Calculations on Cu2Ge(100) (P4/nmm, No. 129) (9.2 Å film) with r2SCAN+SOC yield a density of states within about 0.2 eV of the Fermi level of 0.467 states/eV per atom.